{"compound": "Si-I", "system": "substitutional silver impurity, defect charge -2, electron spin 1/2, point symmetry ~C1", "method": "DD-PBE0 on HSE06 geometries", "combined contribution of all silver atoms to the net spin magnetisation [electrons]": 0.16, "combined contribution of all silicon atoms to the net spin magnetisation [electrons]": 0.84}
{"compound": "alpha-quartz SiO2", "space_group": "P3221", "system": "interstitial Ag, charge 0, spin 1/2, about C2 symmetry", "method": "PBEsol on HSE06 geometries", "remark": "this charge is never the stable one", "combined contribution of all silver atoms to the net spin magnetisation [electrons]": 0.35, "combined contribution of all oxygen atoms to the net spin magnetisation [electrons]": 0.49, "combined contribution of all silicon atoms to the net spin magnetisation [electrons]": 0.16}
{"compound": "wurtzite ZnO", "system": "silver at the zinc position, q = 0, S = 1/2, approximately C_3v symmetry", "method": "r2SCAN on HSE06 geometries", "combined contribution of all silver atoms to the net spin magnetisation [electrons]": 0.38, "combined contribution of all oxygen atoms to the net spin magnetisation [electrons]": 0.58, "combined contribution of all zinc atoms to the net spin magnetisation [electrons]": 0.04}